SiO$_2$(10$\bar{1}$0) α-quartz surface bearing 7.6 vicinal silanols/nm², reaction O-H* + InMe3 → O-InMe2* + CH4 (first ligand exchange), 1.31 nm² cell
functional: rev-vdW-DF2//r2SCAN+rVV10
remark: r2SCAN+rVV10 missed its lab check on barriers
activation barrier (from the adsorbed state): 0.30 eV
transition-state energy (relative to the separated reactants): -0.30 eV
reverse barrier (from the adsorbed products): 1.81 eV
overall barrier (largest rise from any state to a later one, desorption included): 0.30 eV

bare Cu(100) surface, reaction MoCl5 → MoCl4* + Cl* (dissociative adsorption), 1.01 nm² cell
functional: RPBE//r2SCAN+rVV10
remark: r2SCAN+rVV10 missed its lab check on barriers; the saddle may be that of another motion
activation barrier (from the adsorbed state): 0.20 eV
transition-state energy (relative to the separated reactants): -1.30 eV
reverse barrier: 0.31 eV

otherwise H-terminated Si(110), reaction SiH2Cl2(g) → SiH2Cl* + Cl* (dissociative adsorption) at two top atoms that face each other across a trough (bare Si and bare Si), 1.25 nm² cell
functional: rev-vdW-DF2//r2SCAN+rVV10
remark: r2SCAN+rVV10 missed its lab check on barriers; a lower path may exist
activation barrier (from the adsorbed state): 0.17 eV
transition-state energy (relative to the separated reactants): -0.13 eV
reverse barrier: 2.22 eV
overall barrier (largest rise from any state to a later one): 0.17 eV

otherwise unpassivated AlN(10$\bar{1}$0) surface, reaction Ga(C2H5)3(g) + NH2* → NH(Ga(C2H5)2)* + C2H6(g) (exchange with a surface group; the two bonds swap partners) at a surface Al atom, a neighbouring N bears H, 1.23 nm² cell
functional: r2SCAN+rVV10
remark: not checked against measurements; crowded by its periodic images
activation barrier (from the adsorbed state): 1.82 eV
transition-state energy (relative to the separated reactants): -0.36 eV
reverse barrier (from the adsorbed products): 1.61 eV

hydrogen-passivated Ge(100)-2×1 surface with one hydrogen atom on each dimer atom, etch step (*Ge)2(*GeH)Ge(CH3) + H2O(g) → (*Ge)2Ge(CH3)(OH) + *GeH2 (H2O breaking the Ge-Ge dimer bond), 1.28 nm² cell
functional: RPBE//r2SCAN+rVV10
remark: r2SCAN+rVV10 missed its lab check on barriers
activation barrier (from the adsorbed state): 1.52 eV
transition-state energy (relative to the separated reactants): 1.56 eV
reverse barrier: 0.89 eV
overall barrier (largest rise from any state to a later one): 1.56 eV

hydroxylated α-Al$_2$O$_3$(0001) with 15.3 bridging OH/nm², reaction Cr(CO)6 → Cr(CO)5* + CO (neutral ligand's displacement), 1.37 nm² cell
functional: ωB97M-V//r2SCAN+rVV10
remark: not checked against measurements; the saddle may be that of another motion
activation barrier (from the adsorbed state): 1.44 eV
transition-state energy (relative to the separated reactants): 0.97 eV
reverse barrier (from the adsorbed products): 0.79 eV
overall barrier (largest rise from any state to a later one, desorption included): 1.44 eV

chlorine-passivated Si$_{0.5}$Ge$_{0.5}$(100)-2×1 surface with a single Cl bonded to every dimer atom, etch step (*Si)SiCl3 + *Ge-Cl → *Si-*Ge + SiCl4(g), where the two that stay were already bonded before the step (SiCl4 leaving, with a neighbour's Cl; once the site has reacted with 2 HCl), at the Si that starts bonded to Cl at 2.04, Cl at 2.04, Cl at 2.04 and Si at 2.38 Å, whose 2.38 Å bond breaks, 1.22 nm² cell
functional: HSE06-D3(BJ)//r2SCAN+rVV10 with a ωB97M-V cluster correction
remark: r2SCAN+rVV10 missed its lab check on barriers; includes the strain of a crowded layer; one random arrangement of the alloy
activation barrier: 1.49 eV

hydroxylated anatase TiO$_2$(001), with 4.7 terminal OH per nm², etch step *Ti + *OH + HI(g) → *Ti-I + H2O(g) (HI turning OH into H2O), 1.28 nm² cell
functional: r2SCAN+rVV10
remark: not checked against measurements; a barrierless path may exist; a higher saddle may lie on the way; the saddle covers only a later part of the step; the saddle may be that of another motion
activation barrier (from the start of the path): 0.22 eV
transition-state energy (relative to the separated reactants): -0.33 eV

otherwise hydrogen-covered (0001) face of GaN subjected to −3.0% strain parallel to the surface, reaction NH3(g) + CH3* → NH2* + CH4(g) (exchange with a surface group; the molecule's H atom bonds to the surface group's C atom, and the rest of the molecule stays on the surface) at a surface Ga atom, H on three top atoms in four, a neighbouring Ga bears H, 0.99 nm² cell
functional: ωB97M-V//r2SCAN+rVV10
remark: not checked against measurements
activation barrier (from the adsorbed state): 1.69 eV
transition-state energy (relative to the separated reactants): -0.31 eV
reverse barrier (from the adsorbed products): 0.34 eV

LiF surface with (100) orientation, ligand transfer F* + Si(CH3)4 → CH3* + SiF(CH3)3, which hands CH3 to a top Li atom (originally bonded to 5 F), 1.18 nm² cell
functional: ωB97M-V//r2SCAN+rVV10
remark: r2SCAN+rVV10 missed its lab check on barriers; a lower path may exist
activation barrier (from the adsorbed state): 2.93 eV
transition-state energy (relative to the separated reactants): 2.62 eV
reverse barrier (from the adsorbed products): 0.01 eV

GaAs(110), with one OH on each top Ga and one H on each top As, reaction O-H* + Ti(NMe2)4 → O-Ti(NMe2)3* + HNMe2 (first ligand exchange), 1.35 nm² cell
functional: RPBE//r2SCAN+rVV10
remark: r2SCAN+rVV10 missed its lab check on barriers
activation barrier (from the adsorbed state): 0.65 eV
transition-state energy (relative to the separated reactants): 1.20 eV
reverse barrier (from the adsorbed products): 0.58 eV

H-terminated diamond(100)-(2×1) with one H per dimer atom, etch step (*C)CH3 + H(g) → *C• + CH4(g) (H• breaking the last C-C back bond; once the site has reacted with 2 H2), 1.01 nm² cell
functional: HSE06-D3(BJ)//r2SCAN+rVV10
remark: this method missed its lab check on barriers; semilocal DFT tends to lower or remove radicals' barriers
activation barrier (from the adsorbed state): 0.61 eV
transition-state energy (relative to the separated reactants): 0.59 eV
reverse barrier (from the adsorbed products): 4.49 eV
overall barrier (largest rise from any state to a later one, desorption included): 0.61 eV

α-AlF$_3$(01$\bar{1}$2) with one extra AlF$_3$ formula unit, ligand transfer F* + B(CH3)3 → CH3* + BF(CH3)2, which hands CH3 to the added Al atom (originally bonded to 5 F), 1.92 nm² cell
functional: HSE06-D3(BJ)//r2SCAN+rVV10
remark: r2SCAN+rVV10 missed its lab check on barriers; a higher saddle may lie on the way; the saddle covers only a later part of the step
activation barrier (from the adsorbed state): 1.27 eV
transition-state energy (relative to the separated reactants): 0.65 eV
overall barrier (largest rise from any state to a later one, desorption included): 1.27 eV

β-ZrF4(-111), ligand transfer F* + BBr3 → Br* + BFBr2, which hands Br to a top Zr atom (originally bonded to 6 F), 1.80 nm² cell
functional: RPBE//r2SCAN+rVV10
remark: r2SCAN+rVV10 missed its lab check on barriers
activation barrier (from the adsorbed state): 0.36 eV
transition-state energy (relative to the separated reactants): 0.79 eV
reverse barrier (from the adsorbed products): 0.72 eV
overall barrier (largest rise from any state to a later one, desorption included): 0.79 eV

H-terminated 4H-SiC(000$\bar{1}$), reaction NH2(g) + H* → NH3(g) (abstraction by a radical) at a surface C atom, 0.98 nm² cell
functional: HSE06-D3(BJ)//r2SCAN+rVV10
remark: r2SCAN+rVV10 missed its lab check on barriers
activation barrier (from the adsorbed state): 0.15 eV
transition-state energy (relative to the separated reactants): -0.01 eV
reverse barrier (from the adsorbed products): 0.61 eV
overall barrier (largest rise from any state to a later one, desorption included): 0.24 eV

hydroxylated In$_2$O$_3$ (bixbyite) (111), 3.4 bridging OH/nm^2, reaction O-H* + Sn(tBu)(NMe2)3 → O-Sn(tBu)(NMe2)2* + HNMe2 (first ligand exchange), 1.78 nm² cell
functional: HSE06-D3(BJ)//r2SCAN+rVV10
remark: r2SCAN+rVV10 missed its lab check on barriers
activation barrier (from the adsorbed state): 0.04 eV
transition-state energy (relative to the separated reactants): -1.72 eV
reverse barrier (from the adsorbed products): 0.11 eV